Simulation summary

[hybrid DFT (HSE06)] amorphous Al2O3 on amorphous InGaZnO4, O atom (bonded to 3 Al at 1.77 to 1.88 Å; 4.1 Å from the defect's centre; 3.7 Å into the amorphous Al2O3 from the interface) at an O vacancy with added 2 F (charge 0; 2.4 Å into the amorphous Al2O3 from the interface) in a stack (remark: one small model of the interface): ground-state IAO charge of O = -0.88 e
[HSE06 (relaxed in HSE06)] V_O filled by two H in low-density amorphous InGaZnO₄ (mass density 4.75 g/cm³), EF = E_CBM, μ referenced to ½O₂ and ½H₂ (remark: a learned potential made the glass; not checked against measurements): standard deviation of the site-dependent formation energy for the charge state q = 0 = 0.44 eV
[ωB97M-V/SMD//B3LYP-D4] first transition state in the aqueous cleavage of the Si-Si bond of Si(OSiH3)(SiH3)2-SiH3 (a cluster model of silicon under its native oxide) by HF2⁻, 3 further explicit waters, etchant at 1 mol/L, associative path; at this point: Si-F forms and 2 H transfers: WBI of the Si–Si bond to the leaving group = 0.96, intrinsic atomic orbital (IAO) charge on the Si center = 0.47 e, partial charge on the leaving silicon from intrinsic atomic orbital analysis = 0.40 e, Wiberg index for the partially formed Si-F bond = 0.07
[ωB97M-V/SMD//B3LYP-D4] second intermediate in the aqueous oxidation of the Si-Si bond of SiHF2-SiH3 (a cluster model of silicon) by ClO⁻, 3 further explicit waters, etchant at 1 mol/L, multistep oxidation; at this point: adduct: WBI of the Si–Si bond to the leaving group = 0.87, intrinsic atomic orbital (IAO) charge on the Si center = 1.31 e, partial charge on the leaving silicon from intrinsic atomic orbital analysis = 0.29 e, Si–O Wiberg index for the newly created bond = 0.50
[DFT (r2SCAN)] Ni diffusing along the Rh(111)/TiN(111) CSL interface (Ti termination), 16:13 heterointerface supercell, azimuthal angle 13.9°, misfit strain of -0.4% and -0.4% accommodated in TiN (remark: this method missed its lab check; an idealized interface; metastable, as the host can rebuild around the defect): migration energy of the substitutional nickel–rhodium vacancy complex along [1̄01] = 1.75 eV, migration energy of the substitutional nickel–rhodium vacancy complex along [12̄1] = 1.75 eV
[HISS] O vacancy with 2 N in place of 2 O beside it near the interface of amorphous SiO2 on β-Ga2O3(-201), β-Ga₂O₃, 1.0 Å from interface 1 (remark: one site in one model; the defect moves or rebonds away from this site; includes a wider rearrangement of the stack; not checked against measurements): passivation reaction energy (negative if exothermic) exchanging atoms with N2 molecules and O2 molecules (Fermi level at mid-gap of β-Ga2O3) = 6.24 eV
[r2SCAN+rVV10] tetragonal (P42/nmc) Hf0.25Zr0.75O2 with Al on 12.5% of the cation sites and compensating vacancies on 3.12% of the O sites, stress-free, one quasi-random Zr21Hf7Al4O62 cell (remark: not checked against measurements; the tetragonal cell is distorted, and is tetragonal only on average): smallest pseudocubic lattice constant = 5.038 angstrom, intermediate-length cell edge in the pseudocubic setting = 5.070 angstrom, maximum pseudocubic lattice parameter = 5.143 angstrom
[transition-state theory on HSE06-D3(BJ)//r2SCAN+rVV10 with a ωB97M-V cluster correction] F-terminated Si₀.₅Ge₀.₅(100)-(2×1) with one F per dimer atom, etch step (*Si)GeF3 + HF(g) → *SiH + GeF4(g) (HF breaking the last Ge-Si back bond; once the site has reacted with 2 F2), at the Ge that starts bonded to F at 1.70, F at 1.76, F at 1.76, F at 2.27 and Si at 2.37 Å, whose 2.37 Å bond breaks, 1.22 nm² cell (remark: r2SCAN+rVV10 missed its lab check on barriers; one random arrangement of the alloy): log10 reaction rate (s⁻¹ per free site, from gas, 1 Torr, 25 °C) = -28.0, log10 reaction rate (s⁻¹ per free site, from gas, 1 Torr, 250 °C) = -14.9, log10 reaction rate (s⁻¹ per free site, from gas, 1 Torr, 600 °C) = -7.8, decadic logarithm of the barrier-crossing rate constant in s⁻¹ from the adsorbed state at 25 °C = -22.2, decadic logarithm of the barrier-crossing rate constant in s⁻¹ from the adsorbed state at 250 °C = -7.4
[LAK on r2SCAN geometries] non-crystalline In-Ga oxide of metal composition In:Ga = 3:1, O atom (bonded to 2 Ga at 1.81 to 1.85 Å), quenched sample no. 6, free of defects (remark: such values missed their lab check; a learned potential made the glass): ¹⁷O QCC (C_Q) = -3.87 MHz
[DFT (PBEsol)] a 4-atom Al cluster on bare RuO2(110) (remark: the slab's magnetism may be an artefact; the same calculation in r2SCAN+rVV10 missed its lab check; reactions weren't searched for, so a lower one may exist): ΔE (surface-bond-breaking vs lowest-energy intact configuration) = -2.96 eV
[PBEsol on r2SCAN geometries] dinickel silicide [Pnma], diffusion of interstitial Cr, c > a > b (remark: not checked against measurements): migration barrier Em (∥ [010]) = 1.14 eV, 3D migration barrier = 1.31 eV, formation energy of the highest transition state for Cr migration, referenced to bulk Cr = 5.12 eV
[optB88-vdW//rev-vdW-DF2] SiH₂I adsorbed on Si-terminated Mo₃Si(110) with 8.9 × 10¹⁴ atoms/cm² of predeposited Si, lateral cell area: 1.35 nm² (remark: the same calculation in rev-vdW-DF2 missed its lab check on clean surfaces): formation energy taking SiH₄(g), HI(g) and H₂(g) as reference states = -1.64 eV
[DFT (r2SCAN)] HfO₂:Tb (Pca2₁, 12.5% cation-site substitution, 3.12% of O sites vacant for charge balance), zero stress, single Hf₂₈Tb₄O₆₂ SQS cell, homogeneous polarization switching with polar and spacer layers interchanged (remark: not checked against measurements): ferroelectric switching energy barrier = 49.6 meV per formula unit, energy of the polarization-reversed state with respect to the starting state, for a fixed dopant arrangement = 42.1 meV per formula unit, spontaneous polarization Ps (half the switched charge along c) = 41.3 μC/cm2
[optB88-vdW//rev-vdW-DF2] surface step Si₂H₆* + Cl* → SiH₃SiH₂* + HCl* on the Co/Si-terminated CoSi(100) surface at a preadsorbed Cl coverage of 8.5 nm⁻², lateral cell area: 1.17 nm² (remark: the same calculation in rev-vdW-DF2 missed its lab check on clean surfaces' barriers; the surface itself rearranges; it may split as it lands; the layer rearranges into a higher form than its reference, and a lower one may exist): reaction barrier referenced to the separately adsorbed reactants = 2.01 eV
[DFT (r2SCAN)] La at the Σ9 (221)[1-10] symmetric tilt grain boundary in bcc Mo, substituting for Mo 1.8 Å from the boundary plane, one solute atom per 0.89 nm² (remark: this method missed its lab check): energy change on moving the solute from a substitutional site in bulk Mo to the segregation site = -1.54 eV
[DFT (r2SCAN)] Pt2Si [I4/mmm], free-standing 0.77 nm diameter [100] nanowire, 12 atoms per repeat, as Pt8Si4 (remark: not checked against measurements): per-atom excess energy E_exc vs. bulk (0 K) = 0.987 eV atom⁻¹, surface excess energy based on nominal area at 0 K = 1.98 J/m^2
[hybrid DFT (HSE06)] As vacancy close to the interface between Al₂O₃ and the As-terminated GaAs(001) surface, 6.5 Å into the GaAs from interface 1, the upper As-terminated (001) face of GaAs against Al2O3, at a site bonded to 4 Ga (remark: one site in one model; a metastable level; this method missed its lab check): (+3/+2) charge transition level above the VBM of GaAs = 0.09 eV, thermodynamic transition level (+3/+2), energy below the conduction band edge of GaAs = 1.16 eV, Et − Ev (+3/+2), a-Al₂O₃ = 4.02 eV, (+3/+2) charge transition level below the CBM of amorphous Al₂O₃ = 1.41 eV, (+1/0) charge transition level above the VBM of GaAs = 0.75 eV, thermodynamic transition level (+1/0), energy below the conduction band edge of GaAs = 0.49 eV
[RPBE on r2SCAN geometries] zirconium boride [P6/mmm], Mg incorporated on the Zr sublattice (Mg_Zr), chemical-potential range limited by precipitation of the pure elements or by vacancies forming spontaneously, without other compounds as competing phases (remark: not checked against measurements; may not be converged with the cell's size): Mg impurity formation energy in the Zr-rich limit, referenced to bulk Mg = 2.71 eV, Mg impurity formation energy in the B-rich limit, referenced to bulk Mg = -0.27 eV
[PBEsol on rescaled r2SCAN geometries] palladium [Fm3̄m], P interstitial (Pᵢ), p(P2) = 1 bar, compound formation neglected (remark: not checked against measurements; run without spin, though r2SCAN would give the crystal moments; beyond the dilute limit, so only a formal value): log₁₀ ceq (dissolved P atoms per host atom, T = 100 °C) = 24.1, log₁₀ ceq (dissolved P atoms per host atom, T = 400 °C) = 11.1, log₁₀ ceq (dissolved P atoms per host atom, T = 800 °C) = 5.2
[r2SCAN (VASP)] cadmium(II) selenide [P6₃mc], Zn replacing Cd at the I2 fault, (0001) plane,, 0 charge state, referenced to the corresponding site in the bulk (remark: not checked against measurements): site energy at 0.4 Å from the fault center toward the cation face (cubic stacking) = -0.006 eV, relative defect energy ΔE at a cubic (k) site 3.1 Å from the fault mid-plane towards the anion-polar face = -0.007 eV, E_seg (hexagonal stacking, 4.0 Å from the fault midplane toward the cation face) = 0.001 eV, E_seg (hexagonal stacking, 11.1 Å from the fault midplane toward the cation face) = 0.000 eV
[HSE06 ΔSCF on r2SCAN+rVV10 geometries] TiO₂(101) (anatase, clean surface), Cl atom (bonded to Si, and to Ti of the surface) of intact adsorbed SiMe3Cl, surface concentration Γ = 0.86 nm⁻² (remark: not checked against measurements; at best metastable, as a reacted form is lower): core-level shift (CLS) of Cl 2p3/2 with respect to Cl bound to Si in the free chlorotrimethylsilane molecule = -0.10 eV
[transition-state theory with Eckart tunneling on r2SCAN-D4//ωB97X-D3(BJ)] protolytic elimination of HCl from SnCl₂ + PH₃ to form Sn(PH₂)Cl in the gas phase (remark: the same calculation in ωB97M-V missed its lab check on rates): log10 of the bimolecular rate constant in cm³/(molecule·s) at 100 °C (high-pressure limit) = -22.5, log10 of the bimolecular rate constant in cm³/(molecule·s) at 200 °C (high-pressure limit) = -20.4, log10 of the bimolecular rate constant in cm³/(molecule·s) at 300 °C (high-pressure limit) = -19.1, log10 of the bimolecular rate constant in cm³/(molecule·s) at 400 °C (high-pressure limit) = -18.1
[r2SCAN+rVV10] Ge(111) bearing one H per top Ge atom, following adsorption of 1.6 H per nm², A = 1.25 nm² per surface cell (remark: a rebuilt layer, which a real surface needn't reach; from a provisional projection): average ICOHP of the H-Ge bonds for added H coordinated to 1 Ge = -6.01 eV, ⟨ICOBI⟩(H–Ge), added H, CN_Ge = 1 = 0.90
[ωB97X-D3(BJ)] the gas-phase oxidative addition Pt(CH3)2(CO)2 + Si2H6 → Pt(SiH3)2(CH3)2(CO)2: ΔSr(T = 298 K, P = 1 bar) = -174.4 J/(mol K), ZPE contribution to the enthalpy of reaction = 9.2 kJ/mol